r²SCAN gives GaIrHf (Pnma) a number of 5d electrons per hafnium atom in filled states of 2.9, a centre of gravity of the occupied Hf 5d states with respect to the Fermi energy of -3.06 eV, a number of 5d electrons per iridium atom in filled states of 8.0, a centre of gravity of the occupied Ir 5d states with respect to the Fermi energy of -3.33 eV, a number of 4s electrons per gallium atom in filled states of 1.1 and a centre of gravity of the occupied Ga 4s states with respect to the Fermi energy of -7.58 eV. r2SCAN+rVV10 predicts that C<sub>24</sub>H<sub>30</sub>Cd<sub>2</sub>N<sub>2</sub>O<sub>10</sub> (P-1) has a number of 2p electrons per carbon atom in filled states of 2.7, a centroid of the occupied C 2p PDOS (E<sub>VBM</sub> = 0) of -4.66 eV, a number of 2p electrons per oxygen atom in filled states of 4.8 and a centroid of the occupied O 2p PDOS (E<sub>VBM</sub> = 0) of -3.49 eV. r²SCAN gives Au<sub>5</sub>Pt (C2/m) a DOS(E<sub>F</sub>) (with SOC) of 0.33 per eV per atom. r²SCAN gives Mg<sub>3</sub>La<sub>3</sub>Ca<sub>2</sub> (Immm) a volume of 34.2 Å³/atom.